Computed values

monoclinic zirconia [No. 14], oxygen interstitial paired with zirconium-site tantalum, q = -1 by r²SCAN -> Bader charge of one Zr atom 2.6 Å from the defect center 2.66 e, Bader charge of one Zr atom 2.7 Å from the defect center 2.66 e, Bader charge of one O atom 3.1 Å from the defect center -1.34 e, mean Bader charge per atom for 3 O atoms lying 3.2 Å from the defect center -1.35 e, Bader charge of one O atom 3.3 Å from the defect center -1.35 e, mean Bader charge per atom for 2 O atoms lying 3.5 Å from the defect center -1.29 e